Computed values

r²SCAN+U run on monoclinic FFeKO4S finished: heat of formation = -2.04 eV/atom